Simulation summary

Task: estimate the r²SCAN on HSE06 geometries result for the Ta_Zr–Si_Zr pair in baddeleyite (zirconium dioxide) (charge 0, spin 1/2, about C1 symmetry, nucleus: O with 1 Si at 1.66 Å and 2 Zr at 2.14 to 2.20 Å, 1.66 Å from the atom with the most spin) (remark: this charge is never the stable one).
Answer: ¹⁷O CQ -3.17 MHz and local spin population from Voronoi analysis 0.052 electrons

Task: estimate the r²SCAN on HSE06 geometries result for the Hf_Al–Hf_Al pair in corundum (aluminum oxide) (charge +1, spin 1/2, about D3 symmetry, nucleus: O with 3 Al at 1.85 to 2.00 Å and 1 Hf at 2.01 Å, 2.01 Å from the atom with the most spin, mean of 6 alike) (remark: the sign means little, as η is near 1).
Answer: ¹⁷O CQ 2.32 MHz

Q: What does DD-PBE0 on HSE06 geometries give for the V_O–Si_Hf pair in ordered Hf0.5Zr0.5O2 [Pc] (polar orthorhombic phase, Hf and Zr in alternate (001) planes, charge -1, spin 1/2, on the O site with 2 Hf and 1 Zr at a mean 2.11 Å, about C1 symmetry, nucleus: O with 2 Zr at 2.07 to 2.12 Å and 1 Hf at 2.13 Å, 2.77 Å from the atom with the most spin) (remark: the sign means little, as η is near 1)?
A: The ¹⁷O CQ is -1.30 MHz.

Q: What does r²SCAN on HSE06 geometries give for the point defect Li_Mg in B1 magnesia (charge +1, spin 1, about Cs symmetry, nucleus: O with 5 Mg at 2.07 to 2.11 Å and 1 Li at 2.09 Å, 2.97 Å from the atom with the most spin) (remark: HSE06, which gave the structure, may spread the hole too far)?
A: The ¹⁷O CQ is -0.98 MHz and the local spin population from Voronoi analysis is 0.092 electrons.

Task: estimate the r²SCAN on HSE06 geometries result for the Cu_i–Sn_Hf pair in monoclinic hafnia (charge +2, spin 1/2, about C1 symmetry, nucleus: O with 1 Cu at 1.90 Å and 3 Hf at 2.13 to 2.20 Å, 1.9 Å from the atom with the most spin).
Answer: ¹⁷O CQ -3.48 MHz and local spin population from Voronoi analysis 0.102 electrons

Task: estimate the r²SCAN on HSE06 geometries result for the N_O–N_O pair in zircon-type hafnium orthosilicate (charge -1, spin 1/2, about C1 symmetry, nucleus: O with 1 Si at 1.62 Å and 2 Hf at 2.18 to 2.23 Å, 2.85 Å from the atom with the most spin) (remark: this charge is never the stable one; the sign means little, as η is near 1).
Answer: ¹⁷O CQ 2.47 MHz

Task: estimate the HSE06 result for Au on Ga's site in beta-Ga2O3 [C2/m] (charge +1, spin 1/2, on the Ga site with 6 O at a mean 2.00 Å, about C1 symmetry, nucleus: O with 2 Ga at 1.87 to 2.00 Å and 1 Au at 2.00 Å, 2.0 Å from the atom with the most spin) (remark: the sign means little, as η is near 1).
Answer: ¹⁷O CQ 8.41 MHz and EFG asymmetry parameter η 0.96

Task: estimate the r²SCAN on HSE06 geometries result for the Sn_Si–Mg_Si pair in α-quartz silicon dioxide [P3221] (charge -1, spin 1/2, about C1 symmetry, nucleus: O with 1 Si at 1.60 Å and 1 Mg at 1.91 Å, 2.31 Å from the atom with the most spin) (remark: HSE06, which gave the structure, may spread the hole too far).
Answer: ¹⁷O CQ -5.01 MHz and local spin population from Voronoi analysis 0.356 electrons

Q: What does r²SCAN on HSE06 geometries give for N on O's site next to a vacancy of O in cubic Y2O3 [Ia-3] (charge +2, spin 1/2, about C1 symmetry, nucleus: O with 4 Y at 2.21 to 2.34 Å, 3.28 Å from the atom with the most spin)?
A: The ¹⁷O CQ is -0.95 MHz and the local spin population from Voronoi analysis is 0.013 electrons.